ordered Ga₂Te₁.₅Se₁.₅ (P1) (at 8 GPa) was studied in PBEsol, where its volume equals 23.1 Å³/atom.

Pd2Tl3 (P-3m1) was studied in r2SCAN, where its formation energy equals -0.18 eV/atom.

TiPtAl (P6₃/mmc) was studied in PBEsol, where its volume equals 15.0 Å³/atom.

zinc-blende Si₀.₅Ge₀.₅ (at 4.5 GPa) was studied in WC, where its calculated band gap equals 0.49 eV. In experiments on Si0.5Ge0.5 (alloy, amorphous), the optical gap is 1.45 eV (film, hydrogenated a-Si,Ge:H, about 50 at.% Ge, glow discharge, Tauc plot).